Computed values

## wurtzite Al0.67Sc0.33N(0001) film sandwiched between two Mo(110) electrodes under short-circuit boundary conditions, 8 cation planes thick, ordered alloy with zigzag chains of the rarer cation, bcc Mo strained to fit the film, abrupt single-domain model, polarized from bottom to top, with one N vacancy in the layer of cation plane 2 from the bottom, one per 83 Å², neutral cell, planes counted from the interface that the polarization points away from
r2SCAN+rVV10 results
remark: not checked against measurements
average Bader charge of the cations in cation plane 7: 2.22 e
average Bader charge of the cations in cation plane 8: 2.03 e

## short-circuited Mo(110)/Hf0.5Zr0.5O2(001)/Mo(110) capacitor with a polar Pca2_1 film, N = 8 cation planes, ordered solid solution, bcc Mo coherently strained to the film, abrupt single-domain slab, polarization measured from cubic Fm-3m fluorite, P along bottom→top, one H atom inserted between cation planes 4 and 5 from the bottom, one H per 79 Å² in-plane, neutral cell, planes indexed from the interface the polarization points away from
r2SCAN+rVV10 results
remark: not checked against measurements
average Bader charge of the cations in cation plane 7: 2.66 e
average Bader charge of the cations in cation plane 8: 2.24 e

## shorted metal-ferroelectric-metal structure of Pca2_1 HfO2(001) with N-terminated TiN(111) as top and bottom electrodes, film: 8 cation layers, electrodes: rock-salt TiN strained to film, model: abrupt and single-domain, P reference: cubic fluorite, layer numbering: from the interface P points away from
r2SCAN+rVV10 results
remark: not checked against measurements; an electrode reconstructed
average Bader charge of the cations in cation plane 7: 2.65 e
average Bader charge of the cations in cation plane 8: 2.58 e

## wurtzite Al0.67Sc0.33N(0001) film sandwiched between two Pt(111) electrodes under short-circuit boundary conditions, 8 cation planes thick, ordered alloy with zigzag chains of the rarer cation, fcc Pt strained to fit the film, abrupt single-domain model, polarized from bottom to top, with one added H atom in the bottom electrode, one per 55 Å², neutral cell, planes counted from the interface that the polarization points away from
r2SCAN+rVV10 results
remark: not checked against measurements
average Bader charge of the cations in cation plane 7: 2.23 e
average Bader charge of the cations in cation plane 8: 2.19 e

## shorted metal-ferroelectric-metal structure of Pca2_1 ZrO2(001) with Ti-terminated TiN(111) as top and bottom electrodes, film: 10 cation layers, electrodes: rock-salt TiN strained to film, model: abrupt and single-domain, P reference: cubic fluorite, layer numbering: from the interface P points away from
r2SCAN+rVV10 results
remark: not checked against measurements
average Bader charge of the cations in cation plane 7: 2.68 e
average Bader charge of the cations in cation plane 8: 2.67 e
average Bader charge of the cations in cation plane 9: 2.63 e
average Bader charge of the cations in cation plane 10: 1.90 e

## a shorted capacitor of wurtzite Zn0.67Mg0.33O (0001) between Mo(110) electrodes, 8 cation planes thick, ordered alloy with zigzag chains of the rarer cation, bcc Mo strained to fit the film, single domain, planes counted from the interface that the polarization points away from
r2SCAN+rVV10 results
remark: not checked against measurements; the electrode is strained by up to 5.3%; an interface reacted
average Bader charge of the cations in cation plane 7: 1.40 e
average Bader charge of the cations in cation plane 8: 1.04 e

## Au(001)/P4mm-PbTiO3(001)/Au(001) junction in short circuit, 17 cation planes, PbO termination, gold (fcc) strained to fit the film, abrupt single-domain model, counting from the interface P is directed away from
r2SCAN+rVV10 results
remark: not checked against measurements; the electrode is strained by up to 5.7%
average Bader charge of the cations in cation plane 7: 1.43 e
average Bader charge of the cations in cation plane 8: 2.31 e
average Bader charge of the cations in cation plane 9: 1.43 e
average Bader charge of the cations in cation plane 10: 2.32 e
average Bader charge of the cations in cation plane 11: 1.43 e
average Bader charge of the cations in cation plane 12: 2.32 e